Calculated properties

compound & space group & system & functional & elastic strain energy [meV atom⁻¹] & axial stress under uniaxial loading (tensile positive) [GPa] \\
\hline
rhombohedral ordered Ga$_{1.5}$Al$_{0.5}$O$_3$ & No. 146 & -0.75% strain applied along the [0001] axis & PET-OMat-S (machine-learned potential) & 0.449 & -2.056 \\